{"compound": "the gas-phase silylation MoHCp(CO)3 + SiH4 → Mo(SiH3)Cp(CO)3 + H2", "method": "r2SCAN-D4//ωB97X-D3(BJ)", "remark": "not checked against measurements; part of the path wasn't followed, so the barrier may be higher", "enthalpy barrier at 298 K with respect to the free reactants on the singlet potential energy surface [kJ mol⁻¹]": 171.9}